Compound, Symmetry, System, Functional, Remark, Result
reaction of [VO₂(H₂O)₄]⁺ with H₄SiO₄ in water to give [VO(H₃SiO₄)(OH)(H₂O)₃]⁺ and H₂O, -, "ligand, in any protonation state: silicate", PBE0-D3(BJ)/SMD//B3LYP-D4 with 12 explicit outer waters, "not checked against measurements, and ωB97M-V/SMD's mean absolute error on binding constants is 1.8 log units", log10 of the equilibrium constant at 25 °C -3.0
the reaction AlClI* → AlCl* + I* on Al/Ni-terminated NiAl(110), -, -, rev-vdW-DF2, this method missed its lab check, activation barrier from the adsorbed reactant 0.28 eV
hafnon (hafnium silicate), -, "missing O atom, charge +2, atom: Hf with 7 O at 1.99 to 2.27 Å, 2.3 Å from the defect", HSE06 ΔSCF on r2SCAN geometries, "such values missed their lab check, which had only other elements; the frozen core may make Hf's shifts 10 to 20% too large", core-level Hf 4f binding-energy shift (relative to the perfect crystal) 0.86 eV
protonolysis reaction HfCl₄(g) + HCOOH(g) → Hf(HCOO)Cl₃(g) + HCl(g), -, -, transition-state theory with Eckart tunneling on ωB97M-V//ωB97X-D3(BJ), this method missed its lab check on rates, "log10 of the rate constant in cm³ molecule⁻¹ s⁻¹ (100 °C, high-pressure limit) -14.8; log10 of the rate constant in cm³ molecule⁻¹ s⁻¹ (200 °C, high-pressure limit) -14.6; log10 of the rate constant in cm³ molecule⁻¹ s⁻¹ (300 °C, high-pressure limit) -14.4; log10 of the rate constant in cm³ molecule⁻¹ s⁻¹ (400 °C, high-pressure limit) -14.2"
indium phosphide, -, "vacancy-vacancy pair (v_In–v_P), charge +1, spin 1/2, about Cs symmetry, nucleus: P with 3 In at 2.51 to 2.53 Å, 3.98 Å from the atom with the most spin, mean of 2 alike", DD-PBE0 on HSE06 geometries, the isotropic part lacks core polarization, isotropic ³¹P hyperfine coupling a 69.3 MHz; axial ³¹P hyperfine coupling b (A∥ = a + 2b) 9.98 MHz
wet-etch step in which aqueous HF₂⁻ breaks the Si-O bond of the SiO₂ cluster model SiF₃-OSiF₃, -, "extra explicit waters: 3, etchant: 1 M, mechanism: associative", ωB97M-V/SMD//B3LYP-D4, "this method missed its lab check; no saddle was found, so a constrained structure stands in for it", electronic energy of the first transition state relative to the separated reactants (Si-O forms and H transfer) -3.2 kJ/mol
InGaZnO₄ with an amorphous structure, -, "In atom (neighbours O at 2.04, 2.07, 2.11, 2.15 and 2.20 Å; nearest metal Ga at 3.19 Å; 4.93 Å from the defect) at an O vacancy holding one H (charge 0; as H on metal; the missing O was bonded to 2 Ga and 1 Zn; nearest metals Zn at 1.8 Å, Ga at 1.9 Å, Ga at 1.9 Å, Zn at 3.2 Å and In at 3.3 Å)", HSE06 on r2SCAN geometries, not checked against measurements; a learned potential made the glass; it may ionize in a larger cell; this method's Ga and In couplings were 30 to 70% too small in two measured radicals; the isotropic part lacks core polarization; this form is never the stable one in HSE06, isotropic ¹¹⁵In hyperfine coupling 84.0 MHz; principal ¹¹⁵In hyperfine value (smallest in size) 82.0 MHz; principal ¹¹⁵In hyperfine value (middle in size) 82.0 MHz; principal ¹¹⁵In hyperfine value (largest in size) 89.0 MHz
Nb(CH₃)₃Cl₂* + SiI₃* -> Nb(CH₃)₃Cl* + SiClI₃* on Si-terminated NbSi₂ (101̄2), -, -, optB88-vdW//rev-vdW-DF2, "the same calculation in rev-vdW-DF2 missed its lab check; only an estimate, as no saddle converged", activation barrier from the separately adsorbed reactants 1.24 eV
aluminum, Fm3̄m, "Cu substituting for Al at the (111) coherent twin boundary, relative to the bulk site", PBEsol on rescaled r2SCAN geometries (VASP), not checked against measurements, "site energy (0.0 Å from the fault's middle, in hexagonal stacking) 0.023 eV; site energy (2.3 Å from the fault's middle, in cubic stacking) 0.033 eV; site energy (4.6 Å from the fault's middle, in cubic stacking) -0.014 eV"
AlN(101̄0) with 1 ML of OH on Al and 1 ML of H on N (1 ML = one per top-layer atom of that element), -, "surface O atom (bonded to Al, and to Hf of the adsorbate; accepting an H bond from N; level with the adsorbate-free surface's top heavy atom) beside the adsorbed product of the step O-H* + Hf(NMe2)4 → O-Hf(NMe2)3* + HNMe2, areal coverage of 1.08 per square nanometer", PBEsol ΔSCF on r2SCAN+rVV10 geometries, "its lab check passed, but had no case like this; the surface is metastable, as it has a lower form; the product may have lower forms", "core-level O 1s binding energy (from the vacuum level of the adsorbate-free surface, calibrated to one measured line) 534.55 eV"
h-BN, P63/mmc, "Ge on B's site, with the pure elements as reservoirs", rev-vdW-DF2 with HSE06 band edges, not converged with the cell's size; not checked against measurements, formation energy with Fermi level in mid gap 5.76 eV; most stable charge with Fermi level in mid gap 0.00 e
amorphous 3:1:2 indium-gallium-zinc oxide, -, "In atom (bonded to 6 O at 2.14 to 2.31 Å), non-defective cell, melt-quench realization 1", HSE06 on r2SCAN geometries, "such values missed their lab check, which had only other elements; a learned potential made the glass", quadrupole coupling C_Q of ¹¹⁵In 148 MHz
perovskite BaTiO₃ supercell of 8 formula units with 2 Ti replaced by Nb and 1 Ba removed, -, "single-domain Cm phase, lowest-energy configuration sampled, clamped at its stress-free lattice, 0 K, pseudocubic axes ordered a ≤ b ≤ c", DFT-PBEsol, "the same calculation in r2SCAN+rVV10 missed its lab check; the cell is polar, so this may be a frozen ferroelectric's response", "permittivity between fields of ±1 MV/cm (along c) 96.6; polarization induced by 1 MV/cm (along c, in the stiffer sense) 6.40 μC/cm²; energy density stored at 1 MV/cm (along c, in the stiffer sense) 2.81 J/cm³; polarization induced by 1 MV/cm (along c, in the softer sense) 10.53 μC/cm²; energy density stored at 1 MV/cm (along c, in the softer sense) 4.74 J/cm³"
AbbA BcA-stacked parallel HfS₂-on-GaS heterobilayer, -, "stacking listed bottom to top, anions in uppercase, layers strained to a common in-plane lattice constant", rev-vdW-DF2, not checked against measurements, electrostatic potential step (vacuum above minus below) -33.6 mV; interlayer shear mode of rigid layers 15.8 cm-1; interlayer breathing mode of rigid layers 31.8 cm-1
amorphous In-Zn mixed oxide with a molar In-to-Zn ratio of 1:3, -, "In atom (bonded to 5 O; to 6 O without the defect; 2.43 Å from the defect) at an O vacancy holding one H (charge +1; as H on metal; the missing O was bonded to 2 In and 2 Zn; nearest metals Zn at 1.8 Å, In at 2.2 Å, In at 2.4 Å, Zn at 2.6 Å and Zn at 3.0 Å)", HSE06 on r2SCAN geometries, "such values missed their lab check, which had only other elements; a learned potential made the glass", quadrupole coupling C_Q of ¹¹⁵In -125 MHz
a free-standing (001) film of 6 cation layers cut from polar orthorhombic (Pca21) Hf0.5Zr0.5O2, -, "polar axis c, Hf and Zr in alternate planes, 1×2 cell, with 2 × (OH⁻ added on the positive face and H⁺ added on the negative face), doped with 1 Sr for Hf and 1 O vacancy per 53 Å² cell, dopants in the outermost cation layer at the polarization's negative face", r2SCAN on r2SCAN+rVV10 geometries, the same calculation in r2SCAN+rVV10 missed its lab check; the doped film is only metastable with the dopants in the middle, segregation energy from the film's middle (negative if favorable) -1.479 eV per Sr